Crystal; Method; Remark; Electronic reaction energy [eV]; Reaction free energy with each gas at 1 bar (200 °C) [eV]; Reaction free energy with each gas at 1 bar (300 °C) [eV]; Reaction free energy with each gas at 1 bar (400 °C) [eV]
reaction of Rh(CH2CHCH2)(CO)2(g) with 21/4 O2(g) to give Rh(s), 5 CO2(g) and 5/2 H2O(g); r2SCAN+rVV10//rev-vdW-DF2; this method missed its lab check, putting depositions too far uphill; -23.07; -23.30; -23.39; -23.47
reaction of W(CO)6 gas with 6 N2O gas to form solid tungsten, 6 CO2(g) and 6 N2(g); RPBE//rev-vdW-DF2; this method missed its lab check, putting depositions too far uphill; -16.32; -19.58; -20.21; -20.85
reaction 2 Ni(PF3)4(g) + 9/4 [AlH(CH3)2]2(g) → Ni2Al3(s) + 3/2 Al(CH3)3(g) + 8 PF3(g) + 9/2 CH4(g); optB88-vdW//rev-vdW-DF2; this method missed its lab check, putting depositions too far uphill; -0.43; -7.27; -8.63; -9.96
reaction 2 MoO2F2(g) + 3/2 CH3CH2I(g) → Mo(s) + MoOF4(g) + 3 CO(g) + 3 H2(g) + 3/2 HI(g); RPBE//rev-vdW-DF2; this method missed its lab check, putting depositions too far uphill; 6.13; 2.22; 1.58; 0.93